Computed values

HISS predicts that AlGaIr2MgNiZr3 (Pm) (remark: doubtful: it includes the strain energy of another functional's geometry) has a MgZr3Ir2NiAl2–MgZr3Ir2NiGa2 mixing energy (Amm2 endmembers as reference) of -6.480 meV atom⁻¹.